Computed values

| crystal | case | method | remark | q(EF = E_VBM), a-InGa₃Zn₂O₈ [e] | stable charge state at the CBM of amorphous InGa₃Zn₂O₈ [e] |
|---|---|---|---|---|---|
| substitutional Mg on an Ga site near the amorphous Al₂O₃/amorphous InGa₃Zn₂O₈ interface | 2.3 Å into the a-InGa₃Zn₂O₈ from interface 1 | HSE06 | one site in one model; shallow levels aren't counted | 0.00 | -1 |